Calculated properties

[DFT (r2SCAN)] La2Pd3CuZn4 (space group P-4m2): plasma frequency = 4.68 eV, √⟨v_F²⟩ = 5.46 ×10⁵ m/s, product of resistivity and mean free path = 13.1 ×10⁻¹⁶ Ω m², min. plasma freq. = 3.89 eV, maximum Drude plasma frequency = 5.03 eV, ρ0λ along the best axis = 11.2 ×10⁻¹⁶ Ω m²
[DFT (r2SCAN)] Ba4SrIn5Sn (space group P-6m2): resistivity × MFP, worst axis = 81.4 ×10⁻¹⁶ Ω m²